Calculated properties

non-crystalline In–Ga–Zn oxide with [In]:[Ga]:[Zn] = 5:1:6, Zn atom (bonded to 4 O; 2.94 Å from the defect) at interstitial H (charge -1; as a hydroxyl; nearest metals Zn at 2.4 Å, Zn at 2.5 Å, In at 2.5 Å, Zn at 2.5 Å and In at 2.9 Å) by DFT (r2SCAN) (remark: such values missed their lab check; a learned potential made the glass; metals trap two of the electrons, and in HSE06 such forms are almost never as stable as charge +1; includes a lasting rearrangement of the glass) => quadrupole coupling C_Q of ⁶⁷Zn 23.4 MHz, field-gradient asymmetry η 0.72
non-crystalline In–Ga–Zn oxide with [In]:[Ga]:[Zn] = 1:1:2, Zn atom (bonded to 4 O at 1.96 to 2.15 Å), non-defective cell, melt-quench realization 2 by r²SCAN with semicore states (remark: such values missed their lab check; a learned potential made the glass) => quadrupole coupling C_Q of ⁶⁷Zn 19.6 MHz
a-In-Zn-O (cation ratio In:Zn = 1:3), Zn atom (bonded to 5 O at 2.01 to 2.15 Å) (the lower in coupling of 2 such), non-defective cell, melt-quench realization 2 by DFT (r2SCAN) (remark: such values missed their lab check; a learned potential made the glass) => quadrupole coupling C_Q of ⁶⁷Zn 20.7 MHz, field-gradient asymmetry η 0.65
non-crystalline In–Ga–Zn oxide with [In]:[Ga]:[Zn] = 2:3:1, Zn atom (bonded to 5 O at 1.95 to 2.28 Å), non-defective cell, melt-quench realization 1 by LAK on r²SCAN geometries (remark: such values missed their lab check; a learned potential made the glass; the sign means little, as η is near 1) => quadrupole coupling C_Q of ⁶⁷Zn 18.2 MHz
amorphous InGaZnO4 generated with a cooling rate of 3 K/ps, Zn atom (neighbours O at 1.90, 1.93 and 1.96 Å; H at 1.73 Å; nearest metal In at 3.04 Å; 1.73 Å from the defect) at interstitial H (charge -1; as H on metal; nearest metals Zn at 1.7 Å, In at 1.8 Å, In at 2.8 Å, Ga at 3.3 Å and Zn at 3.5 Å) by LAK on r²SCAN geometries (remark: such values missed their lab check; a learned potential made the glass; usually not the lowest form at this charge; the sign means little, as η is near 1) => quadrupole coupling C_Q of ⁶⁷Zn 22.3 MHz, field-gradient asymmetry η 0.90
a-Ga-Zn-O (cation ratio Ga:Zn = 2:1), Zn atom (bonded to 4 O; 3.89 Å from the defect) at an O vacancy holding one H (charge -1; as H on metal; the missing O was bonded to 3 Ga; nearest metals Ga at 1.9 Å, Ga at 1.9 Å, Ga at 2.3 Å, Zn at 3.2 Å and Ga at 3.3 Å) by DFT (r2SCAN) (remark: such values missed their lab check; a learned potential made the glass; metals trap two of the electrons, and in HSE06 such forms are almost never as stable as charge +1) => quadrupole coupling C_Q of ⁶⁷Zn 33.3 MHz, field-gradient asymmetry η 0.18
amorphous In-Ga-Zn oxide (In:Ga:Zn = 1:3:6), Zn atom (bonded to 4 O; 3.55 Å from the defect) at an O vacancy holding one H (charge +1; as H on metal; the missing O was bonded to 1 In, 1 Ga and 1 Zn; nearest metals Ga at 2.0 Å, Zn at 2.3 Å, In at 2.7 Å, Zn at 3.3 Å and Zn at 3.5 Å) by LAK on r²SCAN geometries (remark: such values missed their lab check; a learned potential made the glass; includes a lasting rearrangement of the glass) => quadrupole coupling C_Q of ⁶⁷Zn -14.7 MHz
non-crystalline In–Ga–Zn oxide with [In]:[Ga]:[Zn] = 1:1:4, Zn atom (bonded to 4 O; 3.55 Å from the defect) at interstitial H (charge -1; as H on metal; nearest metals Ga at 1.6 Å, In at 2.2 Å, Zn at 2.5 Å, In at 3.4 Å and Ga at 3.5 Å) by DFT (r2SCAN) (remark: such values missed their lab check; a learned potential made the glass; usually not the lowest form at this charge; includes a lasting rearrangement of the glass) => quadrupole coupling C_Q of ⁶⁷Zn 9.6 MHz, field-gradient asymmetry η 0.81
amorphous Ga-Zn oxide (Ga:Zn = 1:5), Zn atom (bonded to 4 O; 2.41 Å from the defect) at interstitial H (charge -1; as a hydroxyl; nearest metals Zn at 2.4 Å, Zn at 2.4 Å, Zn at 2.6 Å, Zn at 2.6 Å and Zn at 3.3 Å) by DFT (r2SCAN) (remark: such values missed their lab check; a learned potential made the glass; it may ionize in a larger cell; metals trap two of the electrons, and in HSE06 such forms are almost never as stable as charge +1; includes a lasting rearrangement of the glass) => quadrupole coupling C_Q of ⁶⁷Zn -21.5 MHz, field-gradient asymmetry η 0.85
non-crystalline In–Ga–Zn oxide with [In]:[Ga]:[Zn] = 4:2:3, Zn atom (bonded to 4 O at 1.92 to 2.05 Å), non-defective cell, melt-quench realization 4 by r²SCAN with semicore states (remark: such values missed their lab check; a learned potential made the glass) => quadrupole coupling C_Q of ⁶⁷Zn 26.8 MHz
amorphous In-Ga-Zn oxide (In:Ga:Zn = 3:1:2), Zn atom (bonded to 4 O at 1.87 to 2.01 Å), defect-free, quenched sample 5 by HSE06 on r²SCAN geometries (remark: such values missed their lab check; a learned potential made the glass) => quadrupole coupling C_Q of ⁶⁷Zn -14.6 MHz
a-In-Zn-O (cation ratio In:Zn = 1:1), Zn atom (bonded to 4 O at 1.92 to 2.04 Å), non-defective cell, melt-quench realization 2 by DFT (r2SCAN) (remark: such values missed their lab check; a learned potential made the glass) => quadrupole coupling C_Q of ⁶⁷Zn 21.3 MHz, field-gradient asymmetry η 0.31
non-crystalline In–Ga–Zn oxide with [In]:[Ga]:[Zn] = 3:1:1, Zn atom (bonded to 5 O; 2.28 Å from the defect) at interstitial H (charge -1; as a hydroxyl; nearest metals Zn at 2.3 Å, Zn at 2.4 Å, Ga at 2.5 Å, Ga at 2.6 Å and In at 2.6 Å) by LAK on r²SCAN geometries (remark: such values missed their lab check; a learned potential made the glass; it may ionize in a larger cell; metals trap two of the electrons, and in HSE06 such forms are almost never as stable as charge +1) => quadrupole coupling C_Q of ⁶⁷Zn -14.1 MHz